Computed values

Formula & Case & Method & Remark & Nuclear quadrupole coupling constant C_Q of ¹⁷O [MHz] & Electric field gradient asymmetry parameter \\
\hline
non-crystalline InGaZnO4 formed by cooling at 3 kelvin per picosecond & O atom (bonded to 2 In and 1 Ga; 3.22 Å from the defect) at an O vacancy (charge 0; the missing O was bonded to 2 In and 1 Zn; nearest metals Zn at 1.6 Å, In at 1.9 Å, In at 1.9 Å, Ga at 3.3 Å and Zn at 3.6 Å) & r2SCAN meta-GGA & such values missed their lab check; a learned potential made the glass & 5.72 & 0.43 \\